At the r2SCAN+D3(BJ) level, an atomically thin sheet of ZrSnS3Se [Pmn2_1] (1L) shows an enthalpy of formation of -1.0 eV per atom.
According to r2SCAN+SOC, a gallium-for-boron substitution in MgRh2PtB [P4/mmm] (substituted fraction x = 1/8) (remark: doubtful: it includes the strain energy of another functional's geometry) has a substitution energy E_sub of 1.6 eV.
According to LDA, the (101) surface of Pt4Cu [I4/m] (9.8 Å film) (remark: doubtful: it includes the strain energy of another functional's geometry) has a specific surface energy of 2.6 J m-2.
At the PBEsol level, Ga2AlP2Sb [Cm] shows an enthalpy of formation of -0.3 eV per atom.
At the Stillinger-Weber (force field) level, the (110) surface of CdS [P42/mnm] (7.5 Å film) shows a specific surface energy of 0.9 J m-2.
At the HSE06 level, the Ru5Rh(0 1 0) surface [Cm] (8.1 Å thick) shows a DOS within ~0.2 eV of EF of 0.949 states/eV per atom.
At the HSE06 level, Ga5PSb4 [I-4] shows a computed maximum bandgap in the neighbourhood of the Fermi energy of 1.150 eV and a computed highest occupied to lowest unoccupied eigenvalue gap of 1.150 eV.
According to r2SCAN+D3(BJ), the Rb2CuAuCl6(1 0 0) surface [I4/mmm] (7.0 Å thick) has an electron affinity of 5.2 eV.